{"formula": "GeSi5", "sg": "Pmma", "xc": "GFN1-xTB (tight binding)", "average volume per atom [A^3/atom]": 22}